First-principles data

We ran SevenNet-l3i5 (machine-learned potential) on the sodium lithium antimonide NaLi2Sb (space group Fm-3m) and found that its E_form is -0.6 eV per atom.